Calculated properties

According to BLYP, monoclinic GaZnAl$_{2}$Ni$_{3}$ (C2/m, no. 12) (remark: doubtful: it includes the strain energy of another functional's geometry) has a ΔH$_{mix}$ relative to Ni$_{3}$Zn$_{3}$Ga (R-3m) and Ni$_{3}$Al$_{3}$Ga (R-3m) of -6.794 meV/atom.